First-principles data

Task: estimate the DFT-LDA result for CsTl$_2$NbTe$_4$ [I$\bar{4}$2m, tetragonal] (remark: doubtful: it includes the strain energy of another functional's geometry).
Answer: formation enthalpy -0.4 eV per atom

Task: estimate the PET-OMat-S (machine-learned potential) result for Zr$_3$CoGe$_2$ [Pnma, orthorhombic].
Answer: modulus of rigidity (Hill average) 41.97 GPa, VRH Young's modulus 113.3 GPa, ν$_{VRH}$ 0.350, isotropic aggregate V$_P$ 5.038 km s⁻¹, polycrystalline transverse sound velocity 2.421 km s⁻¹ and θ$_D$ from the mean sound velocity 306.6 K

Q: What does DFT-LDA give for the (100) MgZnGa surface [C2/m, monoclinic] (11.3 Å thick) (remark: doubtful: it includes the strain energy of another functional's geometry)?
A: The surface energy per unit area is 0.9 J/m2.

Task: estimate the DFT (PBEsol) result for a neutral V$_{Ni}$ center (site 1 of 2) in Sc$_5$PdNi$_4$ [P4/mmm, tetragonal] (40 atoms per supercell, pure elements as reference).
Answer: ΔE$_f$ 1.4 eV

Q: What does v2-sregTM give for a neutral Au vacancy in Ca4PdAu2Ag [R-3m] (32-atom cell)?
A: The near-Fermi-level density of states (DOS, window half-width ≈ 0.4 eV) is 0.564 states/eV per atom.

Q: What does DFT (r2SCAN) give for a Zn$_{Co}$ center (next to 6 Co, 3 Fe and 3 Ni) in Fe$_3$Co$_3$Ni$_4$ [P3m1, trigonal] (dopant: Zn, 11.1%)?
A: The near-Fermi-level density of states (DOS, window half-width ≈ 0.4 eV) is 0.780 states/eV per atom, the spin polarization ratio near the Fermi energy is -63.77 %, the net spin magnetization integrated over the cell is 46.85 μ_B and the highest spin moment of any atom is 2.857 μ_B.

Q: What does PET-OMat-S (machine-learned potential) give for CaNi$_4$Si$_2$ [I4/mcm, tetragonal]?
A: The lowest optical phonon frequency at Γ (imaginary shown as negative) is -34.34 cm-1.

Q: What does DFT (PBEsol) give for a neutral V$_{F}$ center (site 5 of 6) in NaCuZr$_2$F$_{11}$ [P$\bar{1}$, triclinic] (30 atoms per supercell, pure elements as reference) (remark: doubtful)?
A: The ΔE$_f$ is 3.9 eV.